rev-vdW-DF2 run on reaction AlH2(hfac)* → AlH2* + hfac* on Al/Cu-terminated θ-CuAl2(101), hfac: hexafluoroacetylacetonate (remark: the saddle has no imaginary mode on a rigid slab; the surface itself rearranges; the barrier may be too low, as DFT didn't follow the whole path; DFT didn't follow the whole path) finished: Al-O bond length in the transition state (breaking bond) = 2.86 Å, net adsorbate charge at the transition state from Bader analysis = -1.67 e, zero-point energy contribution to the forward activation barrier = -0.05 eV
rev-vdW-DF2 run on elementary step AlH2(acac)(ads) → AlH2(ads) + acac(ads) on NiAl(100) with Al termination, acac: acetylacetonate finished: Al-O bond length in the transition state (breaking bond) = 3.47 Å, ν‡ (magnitude of the imaginary frequency, fixed slab) = 65 1/cm, net adsorbate charge at the transition state from Bader analysis = -3.04 e, zero-point energy contribution to the forward activation barrier = -0.04 eV
rev-vdW-DF2 run on the reaction Al(CH3O)I2* → AlI2* + CH3O* on Al-terminated D023-ZrAl3(110) finished: Al-O bond length in the transition state (breaking bond) = 2.65 Å, ν‡ (magnitude of the imaginary frequency, fixed slab) = 185 1/cm, net adsorbate charge at the transition state from Bader analysis = -1.46 e, zero-point energy contribution to the forward activation barrier = -0.03 eV
rev-vdW-DF2 run on reaction Al(C2H5)2(dmap)* → Al(C2H5)2* + dmap* on Al-terminated Ni2Al3(10-11), dmap: 1-dimethylamino-2-propoxide finished: Al-O bond length in the transition state (breaking bond) = 3.10 Å, ν‡ (magnitude of the imaginary frequency, fixed slab) = 78 1/cm, net adsorbate charge at the transition state from Bader analysis = -0.74 e, zero-point energy contribution to the forward activation barrier = -0.04 eV